Computed values

At the PET-OMat-S (machine-learned potential) level, ordered Mg₀.₇₅Zn₀.₂₅S [Cmmm] (external pressure of 6 GPa) shows an enthalpy with the R-3m phase taken as zero of 2.25 meV per atom.
According to RPBE+D3, Sb₂Te₃ [C2/c] (external pressure of 2 GPa) (remark: doubtful: it includes the strain energy of another functional's geometry) has an enthalpy with the R-3m phase taken as zero of 107.5 meV per atom.
At the DFT (r2SCAN) level, GaSb (external pressure of 2 GPa) shows an enthalpy with the R-3m phase taken as zero of -494.1 meV per atom.